AlCo3Fe2 in No. 164
functional: DFT (r2SCAN)
density of states within about 0.4 eV of the Fermi energy: 0.227 states/eV per atom
near-EF spin polarization: 35.18 %
highest spin magnetic moment among all atomic sites: 2.978 μ_B

μ-Fe7Nb6 in No. 166
functional: DFT (r2SCAN)
density of states within about 0.4 eV of the Fermi energy: 0.914 states/eV per atom
near-EF spin polarization: 10.71 %
highest spin magnetic moment among all atomic sites: 2.727 μ_B